- Hf-Pt-Al compound HfPtAl (P-62c), Au_Pt (9-fold site), 1/12 substitution: HSE ΔE_sub 1.7 eV
- orthorhombic perovskite calcium zirconium trioxide, Si_O (3-fold site), 1/24 substitution: r²SCAN+rVV10 ΔE_sub 11.3 eV
- hexagonal Sb2Te (P-3m1), Lu substituting for Sb (site 1 of 3), 1 in 24: r²SCAN+D3(BJ) ΔE_sub -1.4 eV
- GaAl₄P₄As (I-4), Te_P, 1/16 substitution: GGA-PBEsol ΔE_sub 1.4 eV
- K-Mg-Cd-Sn compound K₄MgCdSn₂ (P-6m2), Ba_K (next to 4 K, 3 Mg and 4 Sn), 1/16 substitution: PET-OMat-S (machine-learned potential) ΔE_sub -0.6 eV
- Si₄C₃Ge (Amm2), Sb_Ge, 1/4 substitution: PET-OMat-S (machine-learned potential) ΔE_sub 2.5 eV
- Zr₂Al₂Si₂C₅ (R-3m), O_C (4-fold site), 1/15 substitution: MS-PBEl ΔE_sub -2.4 eV
- SiGe (R3), Co substituting for Si (site 3 of 4), 1 in 24: DFT-LDA (remark: doubtful: it includes the strain energy of another functional's geometry) ΔE_sub 1.7 eV